DFT results

According to PBEsol, the tetragonal Ba$_{2}$CaReO$_{6}$ (100) surface (5.9 Å film) has a density of states within about 0.2 eV of the Fermi level of 0.464 states/eV per atom.
At the MS1 level, a (110) film of MgZrPd2 (about 9 Å thick, with Zn for the outermost Mg) (remark: doubtful) shows a density of states within about 0.2 eV of the Fermi level of 0.614 states/eV per atom.